Simulation summary

LDA run on TaW (R-3m) (remark: doubtful: it includes the strain energy of another functional's geometry) finished: energy relative to the Cmmm structure = 489.8 meV/atom
PBE run on BiTaO4 (bismuth tantalum oxide) (Cmmm), relaxed from P2/m (remark: doubtful: it includes the strain energy of another functional's geometry) finished: energy relative to the Cmmm structure = -0.04 meV/atom
MACE-MPA-0 (machine-learned potential) run on TiSi (titanium silicide) (P6_3/mmc) finished: energy relative to the Cmmm structure = 487.4 meV/atom
PET-MAD-S 1.6 (machine-learned potential) run on HfSi (hafnium silicide) (P6_3/mmc), initially NiAs-type (remark: doubtful: it relaxed to a cell whose proportions differ from the given one's by over 8%) finished: energy relative to the Cmmm structure = -42.84 meV/atom
PBE run on Ru-Cu compound RuCu (R-3m) (remark: doubtful: it includes the strain energy of another functional's geometry) finished: energy relative to the Cmmm structure = -101.6 meV/atom
MS2 run on SrLa (Pm-3m) (remark: doubtful: it includes the strain energy of another functional's geometry) finished: energy relative to the Cmmm structure = 46.49 meV/atom
PBE run on Mg3ZnO4 (R-3m) (remark: doubtful: it includes the strain energy of another functional's geometry) finished: energy relative to the Cmmm structure = 2.05 meV/atom
PBE run on Co-Fe compound CoFe (R-3m) (remark: doubtful: it includes the strain energy of another functional's geometry) finished: energy relative to the Cmmm structure = 76.44 meV/atom